First-principles data

PBEsol ΔSCF on r2SCAN+rVV10 geometries run on hydroxylated monoclinic HfO2(-111), with 2.3 terminal OH and 2.3 bridging OH per nm², surface Hf atom (bonded to 6 O, and to O of the adsorbate; 1.9 Å below the adsorbate-free surface's top heavy atom; one of 2 alike) beside intact adsorbed 2,2,6,6-tetramethyl-3,5-heptanedione (enol), coverage 0.57 per nm² (remark: its lab check passed, but had no case like this; its calibration, in a metal, may not carry over; at best metastable, as a reacted form is lower; less sure for a transition metal in a compound) finished: Hf 4f7/2 binding energy (referenced to the vacuum level of the adsorbate-free surface, calibrated to one measured line) = 21.12 eV